ZnAl2SnN4 (space group I-42m); PET-MAD-S 1.6 (machine-learned potential); lowest optical phonon at the zone centre (negative if imaginary) 176.8 cm⁻¹